VTe4, Mn atom occupying a vanadium lattice site in a sheet, on 1 of 4 sublattice sites; r2SCAN meta-GGA; work function 5.22 eV
ordered Si1.5Ge0.5C in Cm; HSE06 hybrid DFT; calculated E_gap 0.00 eV
CoAu3Al6 in P3m1; MACE-MPA-0 (machine-learned potential); formation enthalpy -0.41 eV/atom
Sc2AgGa2 in C2/m; rMS-RPBEl; calculated E_gap 0.00 eV
Ca3Mg3In2Ga in P-62m, (10-10) surface, 20.6 Å thick film; DFT-LDA; calculated E_gap 0.00 eV
zincblende lithium chloride, Zn atom occupying a Li lattice site, on 1 of 27 sublattice sites; r2SCAN+rVV10; net spin magnetic moment per cell 1 μ_B; largest local magnetic moment (spin contribution) 0.400 μ_B
Mg3HfAu4 in P4/mmm, (110) surface, 6.9 Å thick film; PET-OMAD-S (machine-learned potential); specific surface energy 1.05 J m-2
Ge3Si3N8 in P3; r2SCANh; calculated largest eigenvalue gap in the neighborhood of the Fermi level 4.778 eV; calculated energy of the lowest unoccupied state relative to the highest occupied state 4.778 eV
Nb2V3Rh in P6_3/mmc, Mo atom occupying a vanadium lattice site, 5.56% Mo doping; MS-PBEl; density of states within about 0.4 eV of the Fermi energy 1.027 states/eV per atom
CdHg2S2Se in Cmc2_1; HSE06 hybrid DFT; calculated largest eigenvalue gap in the neighborhood of the Fermi level 0.821 eV; calculated energy of the lowest unoccupied state relative to the highest occupied state 0.821 eV
Ti2GaC MAX phase in P63/mmc, Br substituting for C, 1 in 8; DFT-LDA; density of states within about 0.4 eV of the Fermi energy 0.460 states/eV per atom
ordered Cd0.5Zn0.5S0.25Se0.75 in P3m1, Bi atom occupying a Se lattice site (next to 4 Zn), on 1 of 12 sublattice sites; r2SCAN+D3(BJ) (remark: doubtful: the moment doesn't fit the electron count, so bands are partly filled on this k-mesh); net spin magnetic moment per cell 0.778 μ_B; largest local magnetic moment (spin contribution) 0.191 μ_B
CoPt9Ni2 in P4/mmm, neutral Pt vacancy (site 3 of 4), 48-atom cell; DFT (PBEsol); density of states within about 0.4 eV of the Fermi energy 1.387 states/eV per atom; spin polarization ratio near the Fermi energy -31.31 %; largest local magnetic moment (spin contribution) 1.993 μ_B
BaBiBO4 in C2/m, (001) surface, 12.8 Å film; HSE06 hybrid DFT; average distance from each atom to its closest neighbor 1.748 angstrom; vertical distance between the film's topmost and bottommost nuclei 10.79 angstrom; min. internuclear distance 1.364 angstrom
KIrS2 in P-3m1, (11-20) surface, 14.7 Å thick film; r2SCAN+SOC (remark: doubtful: it includes the strain energy of another functional's geometry); specific surface energy 0.91 J m-2
Ba3Ca3AsP5 in R3; HSE06 hybrid DFT; mean atomic volume 29.4 Å3/atom
Sc2Zr2O7 in C2/m, (010) surface, 8.9 Å thick film; HSE12 (remark: doubtful: it includes the strain energy of another functional's geometry); specific surface energy 1.10 J m-2
BaSrRhGe in R3m, (11-20) surface, 6.5 Å film; mBEEF; calculated E_gap 0.00 eV
SnGe3SeSTe2 in Pm; DFT (PBEsol); average bond length from Se to its 6 closest atoms 2.848 angstrom; average bond length from S to its 6 closest atoms 2.825 angstrom
InCrS3 in Cmc2_1; HSE12s; net magnetization 0.60 μ_B/atom
Sr2Rh4ZnSn3 in P-4m2; r2SCAN meta-GGA; density of states within about 0.4 eV of the Fermi energy 0.449 states/eV per atom
La3RhIn3Si2 in P31m; r2SCAN meta-GGA; density of states within about 0.4 eV of the Fermi energy 0.397 states/eV per atom
Zr3NbGa2C2 in P3m1, neutral C-site vacancy (next to 6 Zr), supercell of 32 atoms; DFT (PBEsol); density of states within about 0.4 eV of the Fermi energy 0.443 states/eV per atom
Y6Ge2Se3S in P-1, neutral S-on-Ge antisite, 36-atom cell, from the pure elements; HSE06 hybrid DFT (remark: doubtful: it includes the strain energy of another functional's geometry); ΔE_f -1.95 eV
Zr3TiO8 in Cm; DFT (PBEsol); formation enthalpy -3.37 eV/atom
ordered GaTe0.125Se0.625S0.25 in Pm, neutral interstitial Te, relative to the pure elements, supercell of 32 atoms; r2SCAN+D3(BJ); ΔE_f 2.09 eV
AlSiP3 in Pnma, (100) surface, 8.8 Å thick film; DFT (PBEsol) (remark: doubtful: the cells may differ in a second way, such as a distortion that only some of them made, so their differences needn't come from the stated change); valence band maximum below the vacuum level 4.94 eV
HfAsP in P4/nmm, (100) surface, 10.7 Å thick film; DFT (PBEsol); specific surface energy 1.59 J m-2
Sc2Ni3Sn2 in Cm; MACE-MPA-0 (machine-learned potential); mean atomic volume 17.1 Å3/atom
Sr3CaFe4O12 in P4/mmm; r2SCAN+rVV10; density of states within about 0.4 eV of the Fermi energy 0.177 states/eV per atom; spin polarization ratio near the Fermi energy 4.51 %; largest local magnetic moment (spin contribution) 3.231 μ_B
YTi2Ir2, (100)-oriented film, ~8 Å thick, indexed on the ordered crystal's axes; HSE06 hybrid DFT; work function 3.62 eV
Sc2IrInO8 in Cmmm, neutral O vacancy (next to 1 In and 2 Sc), 24-atom cell, from the pure elements; MACE-MPA-0 (machine-learned potential); ΔE_f 0.96 eV